First-principles data

Within DFT (r2SCAN), orthorhombic zinc monoarsenide (space group Pbca, #61) is found to have a K_0 of 73 GPa.
Within DFT (r2SCAN), tetragonal CuTlSe2 (space group I-42d, #122) is found to have a K_0 of 54 GPa.
Within r2SCAN+rVV10, orthorhombic MnCd3Te4 (space group Pmm2, #25) is found to have a K_0 of 43 GPa.
Within r2SCAN+rVV10, orthorhombic MgCaSrAs2 (space group Cmc2_1, #36) is found to have a K_0 of 45 GPa.
Within DFT (r2SCAN), rhombohedral InMg2SbO6 (space group R3, #146) is found to have a K_0 of 167 GPa.
Within r2SCAN+rVV10, PbCd2Cl6 (space group P-31m) is found to have a K_0 of 40 GPa.
Within r2SCAN+U, monoclinic V3ZrO9 (space group C2, #5) is found to have a K_0 of 77 GPa.
tetragonal Fe5K2Se5 (space group I4/m, #87) was studied in DFT (r2SCAN), where its K_0 equals 31 GPa.